DFT results

When TiSTe [#156] is calculated with rev-vdW-DF2, the density of states within about 0.2 eV of the Fermi level is 0.508 states/eV per atom.
We ran LDA on Fe3CoMnNi [#99] (remark: doubtful) and found that its density of states within about 0.2 eV of the Fermi level is 1.585 states/eV per atom.
We ran PBEsol on LuIn3 [#221] and found that its density of states within about 0.2 eV of the Fermi level is 0.421 states/eV per atom, its shear modulus (Hill average) is 28.71 GPa, its Young's modulus (Hill average) is 74.85 GPa, its elastic constant C11 is 98.87 GPa, its elastic constant C12 is 45.80 GPa and its elastic constant C44 is 30.26 GPa.
When TiPtTe4 [P2/m] (at 6 GPa) is calculated with PBE+D3(BJ), the density of states within about 0.2 eV of the Fermi level is 0.594 states/eV per atom, the largest spin moment on one atom is 0.065 μB and the spin polarisation near the Fermi level is 9.15 %.
We ran LDA on BaTaS3 [P63/mmc] (on the lattice of BaTiS3) and found that its density of states within about 0.2 eV of the Fermi level is 0.291 states/eV per atom.
When InB4N5 [#160] is calculated with LDA, the density of states within about 0.2 eV of the Fermi level is 0.164 states/eV per atom.
When LaAs [P63/mmc] (at 1 GPa) is calculated with LDA (remark: doubtful), the density of states within about 0.2 eV of the Fermi level is 0.128 states/eV per atom.
We ran PBEsol on TaW2Mo [P2/m] (+2% uniaxial strain along [010]) and found that its density of states within about 0.2 eV of the Fermi level is 0.383 states/eV per atom, its mean Fermi velocity is 7.668 10⁵ m/s, its energy relative to the unstrained cell is 5.725 meV/atom and its uniaxial stress, positive in tension is 6.232 GPa.
We ran LDA on Ga2Se2Te [R3m] and found that its density of states within about 0.2 eV of the Fermi level is 0.288 states/eV per atom.
We ran r2SCAN on NiCo5Pd2 [#156] (+1.5% biaxial strain parallel to (0001)) and found that its density of states within about 0.2 eV of the Fermi level is 0.808 states/eV per atom, its spin polarisation near the Fermi level is -64.11 % and its largest spin moment on one atom is 2.036 μB.
We ran PBEsol on Ta2WCN2 [#6] (uniaxial strain ε = +2.4% along [001]) and found that its density of states within about 0.2 eV of the Fermi level is 0.150 states/eV per atom.
We ran LAK on Co3Pt2Ni3 [#6] and found that its density of states within about 0.2 eV of the Fermi level is 0.802 states/eV per atom, its spin polarisation near the Fermi level is -65.70 % and its largest spin moment on one atom is 2.087 μB.
When SrNbSbS6 [#149] (under uniaxial strain of +3% in the [0001] direction, other dimensions fixed) is calculated with LDA (remark: doubtful), the density of states within about 0.2 eV of the Fermi level is 0.083 states/eV per atom.
When Pt5TlSi [#123] is calculated with PBEsol, the density of states within about 0.2 eV of the Fermi level is 0.460 states/eV per atom.
We ran PBE on HfMoB4 [#47] and found that its density of states within about 0.2 eV of the Fermi level is 0.357 states/eV per atom.
We ran PBEsol on Cu2AlSn [#187] (using the Au2AlSn cell parameters) (remark: doubtful) and found that its density of states within about 0.2 eV of the Fermi level is 0.344 states/eV per atom.
We ran LDA on NbVZn6 [#123] (-1.5% biaxial strain parallel to (001)) and found that its density of states within about 0.2 eV of the Fermi level is 0.428 states/eV per atom.
We ran PBE on Fe3CoB2 [Fmm2] and found that its density of states within about 0.2 eV of the Fermi level is 0.733 states/eV per atom, its spin polarisation near the Fermi level is -16.47 % and its largest spin moment on one atom is 1.924 μB.
When CoAl [#12] (+1% biaxial strain parallel to (010)) is calculated with PBE, the density of states within about 0.2 eV of the Fermi level is 0.698 states/eV per atom, the spin polarisation near the Fermi level is -26.09 %, the largest spin moment on one atom is 0.557 μB, the energy relative to the unstrained cell is 2.130 meV/atom and the mean in-plane stress, positive in tension is 2.858 GPa.
We ran PBEsol on ZrNbCN [#160] and found that its density of states within about 0.2 eV of the Fermi level is 0.328 states/eV per atom and its mean Fermi velocity is 6.766 10⁵ m/s.
We ran PW91 on SnHgSeTe [#25] (uniaxial strain ε = -1% along [001]) and found that its density of states within about 0.2 eV of the Fermi level is 0.199 states/eV per atom and its mean Fermi velocity is 6.719 10⁵ m/s.
When Ti2W2NiCu3 [#107] is calculated with PBE, the density of states within about 0.2 eV of the Fermi level is 1.050 states/eV per atom.
When In2NAs [#156] is calculated with PBE, the density of states within about 0.2 eV of the Fermi level is 0.199 states/eV per atom.
When PtNi3SiGe3 [#6] is calculated with vdW-DF2, the density of states within about 0.2 eV of the Fermi level is 0.426 states/eV per atom.